Simulation summary

When L12 Ni3Pd (space group Pm-3m) is calculated with AM05+SOC, the mean density of states in a window of roughly ±0.2 eV centred on EF is 1.733 states/eV per atom, the highest spin moment of any atom is 0.712 μB and the largest magnitude of the atomic orbital moment μL is 0.060 μB. When Al3 Rh4 Ti1 (space group P4/mmm) is calculated with LDA, the heat of formation is -1.06 eV atom⁻¹. When Ge2 La1 Ni1 Ru1 (space group I-4m2) is calculated with r2SCAN+rVV10, the volume is 17.9 Å3/atom. We ran HSE06 on I1 O1 Rb3 (space group Pm-3m) and found that its volume is 35.3 Å3/atom. We ran LDA on Cd4 Hg1 S3 Se2 (space group Imm2) and found that its harmonic average of the effective mass of holes over crystal directions is 0.166 mₑ. We ran WC on Au1 P1 Sr2 (space group R3m) and found that its me* is 0.30 mₑ. When Br1 Cl4 I1 Rb2 Se1 (space group I4mm) (biaxially strained by +1.2% in the (110) plane) is calculated with PBEsol, the calculated E_gap is 1.68 eV. We ran SevenNet-l3i5 (machine-learned potential) on Hf3 P4 V1 (space group P3m1) (keeping the Hf3TiP4 lattice) and found that its lowest optical phonon frequency at Γ (imaginary shown as negative) is 67.88 1/cm.